{"formula": "ruthenium (0001) surface with an ordered (2×2) oxygen adlayer in hcp hollows at 1/4 monolayer coverage", "case": "reaction Hf(NEtMe)4 → Hf(NEtMe)3* + NEtMe* (Hf(NEtMe)4 = tetrakis(ethylmethylamido)hafnium), 1.01 nm² supercell, gas pressure 10 Pa", "xc": "transition-state theory on r2SCAN+rVV10", "remark": "this method missed its lab check on sticking probabilities; crowded by its periodic images; the product can fall back, so it assumes a further step that takes 1 s", "log10(net TOF / s⁻¹) at 150 °C, without competing reactions": 1.1, "log10(net TOF / s⁻¹) at 250 °C, without competing reactions": 1.0, "log10(net TOF / s⁻¹) at 350 °C, without competing reactions": 0.9, "log10(net TOF / s⁻¹) at 450 °C, without competing reactions": 0.8}
{"formula": "amorphous InGaZnO4", "case": "O atom (bonded to 2 In, 1 Ga and 1 Zn; 2.55 Å from the defect) at interstitial H (charge -1; as H on metal; nearest metals Zn at 1.7 Å, In at 1.8 Å, Zn at 2.8 Å, In at 2.8 Å and Ga at 2.9 Å)", "xc": "LAK on r2SCAN geometries", "remark": "such values missed their lab check; a learned potential made the glass; usually not the lowest form at this charge", "¹⁷O NMR quadrupolar coupling parameter C_Q [MHz]": -2.46}
{"formula": "B(OiPr)3 adsorbed on α-cristobalite SiO2(101) with 4.9 single silanols per nm²", "case": "molecularly adsorbed at 0.61 per nm²", "xc": "HSE06-D3//r2SCAN+rVV10", "remark": "the same calculation in r2SCAN+rVV10 missed its lab check", "binding energy to the surface (negative if bound) [eV]": -0.95}
{"formula": "clean Si(100)-p(2×2) surface with asymmetric dimers", "case": "surface Si atom (bonded to H and 3 Si; 0.3 Å below the adsorbate-free surface's top heavy atom) beside reacted MeSH (split into CH3S (on Si) and H (on Si)), adsorption density 0.85 nm⁻²", "xc": "r2SCAN on r2SCAN+rVV10 geometries", "remark": "other products may be lower", "Bader charge on Si in the ground state [e]": 0.68, "net Bader charge of the core-ionized silicon atom, core-hole charge included [e]": -0.71}
{"formula": "AbA BcB CaC van der Waals homostructure of 3 WS2 layers", "case": "stacking written from the bottom layer up, anion sites capitalized", "xc": "optB86b-vdW", "remark": "not checked against measurements", "⟨φ⟩_2 − ⟨φ⟩_1 (layer averages of the electrostatic potential at the atoms, numbered from the lowest layer) [mV]": -49.4, "⟨φ⟩_3 − ⟨φ⟩_2 (layer averages of the electrostatic potential at the atoms, numbered from the lowest layer) [mV]": -63.9}